With MACE-MPA-0 (machine-learned potential), we obtain for GeZrO3 (space group R3m) a single-crystal elastic constant C44 of 29.56 GPa, a VRH Poisson's ratio of 0.340, an aggregate compressional wave velocity V_P of 5.923 km s⁻¹, a speed of sound (shear waves, polycrystal) of 2.917 km s⁻¹ and an elastic Debye temperature θ_D of 394.2 K.